DFT-PBEsol predicts that a thin film exposing the (110) face of Au₄ScCa (~10 Å thick, outermost Au replaced by Cu) has a computed bandgap energy of 0.00 eV.
HSE12s predicts that FeNi (I4₁/amd, #141) has a computed bandgap energy of 0.00 eV.
DFT-HSE06 gives an AlCuNb(100) slab (I4mm, #107) (8.6-Å-thick slab) a computed bandgap energy of 0.00 eV.
HISS predicts that a SnRh₂Y₃(101) slab (P4/mmm, #123) (9.7-Å-thick slab) has a computed bandgap energy of 0.00 eV.
DFT-HSE06 predicts that a ZrCr₂S₄(001) slab (C2/m, #12) (10.8-Å-thick slab) has a computed bandgap energy of 0.00 eV.
DFT-HSE06 predicts that SnZrSe₄ (Imm2, #44) has a computed bandgap energy of 0.89 eV.
DFT-r2SCAN gives Sn₂Au₂Sr₃ (C2/m, #12) a computed bandgap energy of 0.00 eV.
DFT-HSE06 predicts that a thin film exposing the (110) face of Zn₃Ni₂Pd (≈8-Å-thick layer) has a computed bandgap energy of 0.00 eV.
HLE17 predicts that ZnCdMgS₃ (Imm2, #44) has a computed bandgap energy of 3.13 eV.
DFT-HSE06 gives Ti2RhSi2 (C2/m) a computed bandgap energy of 0.00 eV.
GLLB-SC predicts that the (11-20) surface of SnHgS2 (P-3m1) (7.3 Å film) has a computed bandgap energy of 2.25 eV.
DFT-r2SCAN predicts that a Sc₅Se₄S(100) slab (I4/m, #87) (8.5-Å-thick slab) has a computed bandgap energy of 0.00 eV.
HSE03 predicts that HgCdTe₂ (P3m1, #156) has a computed bandgap energy of 0.41 eV.
HISS predicts that an Ag₂GeSSe₂(100) slab (Cmc2₁, #36) (18.2-Å-thick slab) has a computed bandgap energy of 1.91 eV.
DFT-HSE06 gives La3Co2Ni4 (C2/m) a computed bandgap energy of 0.00 eV.
DFT-HSE06 gives the (100) surface of thallic fluoride (TlF₃) (Pnma, #62) (8.8-Å-thick slab) a computed bandgap energy of 2.83 eV.
SOGGA predicts that the (100) surface of Ag3PTe4 (Pmn21) (13.0 Å film) has a computed bandgap energy of 0.61 eV.
DFT-HSE06 predicts that a thin film exposing the (001) face of Ag₄Au (~10 Å slab cut parallel to {100} of the cubic parent structure, with Cu occupying the outermost Ag sites) has a computed bandgap energy of 0.00 eV.
DFT (LDA) predicts that a thin film exposing the (001) face of sodium monophosphide (NaP) (~10 Å thick, outermost Na replaced by Li) has a computed bandgap energy of 1.30 eV.
HSE12s predicts that the (110) surface of Hf4FeSi (P4/mcc) (9.0 Å film) has a computed bandgap energy of 0.00 eV.
DFT-r2SCAN gives an Al₄NiYGe₂(112̄0) slab (R3̄m, #166) (8.1-Å-thick slab) a computed bandgap energy of 0.00 eV.
DFT-PBEsol gives a Ge₃SiC₄(010) slab (Cm, #8) (16.3-Å-thick slab) a computed bandgap energy of 0.00 eV.
DFT-PBEsol predicts that Cu₂Ca₂Si (C2/c, #15) has a computed bandgap energy of 0.00 eV.
PBEsol+SOC predicts that a CoRh₂Ru(110) slab (P4/mmm, #123) (3.7-Å-thick slab) has a computed bandgap energy of 0.00 eV.